CsAgSiO₃ (C2/m, #12) by r²SCAN -> hole mass (along b) 0.47 m_e, hole mass (at 20° from the normal to the ab plane) 14 m_e
Mg₈IrIn₂ (Immm, #71) by r²SCAN -> interband ε2 (3 eV) 13, interband ε2 (5 eV) 3.0
KSi (P4̄3n, #218) by r²SCAN -> bulk modulus 18 GPa
Y₃As₂Se (P3̄m1, #164) by r²SCAN -> bulk modulus 81 GPa
La4AsP2O (Cmcm) by r2SCAN+rVV10 -> states at the Fermi level 0.40 per eV per atom
Cs2MgU2S6 (C2/m) by r2SCAN+rVV10 -> spin polarisation of current 100 %
RbSrCrO₄ (P2₁/m, #11) by r2SCAN+U -> electron effective mass 4.70 m_e
ZnFeSi₄O₁₀ (P4/ncc, #130) by r2SCAN+U -> electron mass (in the ab plane) 0.84 m_e, electron mass (along c) 0.90 m_e
CoAuO₂ (R3̄m, #166) by r2SCAN+U -> elastic constant (C11) 336 GPa, elastic constant (C12) 118 GPa, elastic constant (C13) 139 GPa, elastic constant (C33) 486 GPa, elastic constant (C44) 39.1 GPa, elastic constant (C14) -2.3 GPa
Au₂Sb₃ (R3̄m, #166) by r2SCAN+rVV10 -> resistivity times mean free path along worst axis 12.5 ×10⁻¹⁶ Ω m²
Tl₂CaCoF₆ (R3̄m, #166) by HSE06 -> calculated least direct gap 4.22 eV, calculated band gap with spin-orbit coupling 3.99 eV
RbLaHgS₃ (Cmcm, #63) by r2SCAN+rVV10 shifted to the HSE06 gap -> onset of direct absorption at 1 per μm 2.87 eV, calculated onset above band gap 0.08 eV, onset of direct absorption at 10 per μm 3.70 eV, direct absorption at 589 nm 0.00 per μm, efficiency of an ideal solar cell 0.5 μm thick by direct absorption 6.1 %
MnF3 (P321) by r2SCAN+U -> hole mass (in the ab plane) 5.0 m_e, hole mass (along c) 1.2 m_e
Cs2NaHoCl6 (Fm-3m) by r2SCAN+rVV10 -> bulk over shear modulus 1.72, longitudinal sound speed 3.46 km/s, transverse sound speed 1.98 km/s, mean sound speed 2.20 km/s, Debye temperature 211 K, minimum lattice thermal conductivity 0.43 W/(m K)
PdPt₂AuO₆ (Cmmm, #65) by r²SCAN -> states at Fermi level with spin-orbit coupling 0.11 per eV per atom
SrCaAu₂As₂ (P3̄m1, #164) by r²SCAN -> field gradient Vzz (Sr) -0.32 ×10²¹ V/m², field gradient's asymmetry (Sr) 0.00, quadrupole coupling size (Sr) 2.35 MHz, highest NQR line (Sr) 0.391 MHz, field gradient Vzz (Ca) 0.11 ×10²¹ V/m², field gradient's asymmetry (Ca) 0.00